Calculations on (B, F) co-doped anatase TiO2 (1 B_Ti + 1 F_O in 8 f.u.) (most stable arrangement identified, P1 cell fully relaxed at 0 GPa, ideal anatase axis convention with a ≤ b) with PBEsol on r²SCAN+rVV10 geometries (remark: not checked against measurements) yield a mean B Born charge Z* parallel to a of 2.88 e, a ⟨Z*bb⟩ of B of 2.26 e, an average dynamical effective charge of boron in the c direction of 2.97 e, a mean Ti Born charge Z* parallel to a of 6.01 e, a ⟨Z*bb⟩ of Ti of 5.75 e and an average dynamical effective charge of titanium in the c direction of 5.58 e.